Computed values

* Bi5SbSeTe8, Bi_Te^{0} defect (site 2 of 8) in a sheet, 30-site supercell: PBEsol z_max − z_min of the atomic positions 7.531 Å, average outward relaxation of the first-neighbor shell around the defect -0.100 Å, maximum displacement of a host atom from its unrelaxed position 0.115 Å
* PbS, v_Pb^{0} defect in a sheet, 36-site supercell: LDA z_max − z_min of the atomic positions 3.023 Å, average outward relaxation of the first-neighbor shell around the defect 0.097 Å, maximum displacement of a host atom from its unrelaxed position 0.358 Å
* Se2Zr, P_Se defect in a sheet, 12.5% P doping: PBEsol z_max − z_min of the atomic positions 3.249 Å, ⟨d_NN⟩ (dopant site, 3-fold coordination) 2.548 Å, change in the in-plane area per atom -2.784 %
* GeSe2, Se_Ge^{0} defect in a sheet, 36-site supercell: PBE z_max − z_min of the atomic positions 3.068 Å, average outward relaxation of the first-neighbor shell around the defect 0.080 Å, maximum displacement of a host atom from its unrelaxed position 0.086 Å